DFT results

Crystal, Space group, Functional, Remark, Energy of mixing from GeSn5N8 and GeHf5N8 in the Pm structure [meV/atom]
GeHfSn4N8, Pm, DFT-HSE06, doubtful: it includes the strain energy of another functional's geometry, 14.06